First-principles data

| compound | space group | case | functional | emission width at 300 K (electron capture at charge 0) [eV] |
|---|---|---|---|---|
| Zn₂GaO₂N | Cmc2₁, No. 36 | substitutional magnesium on the gallium site | r2SCAN with HSE06 band edges | 0.38 |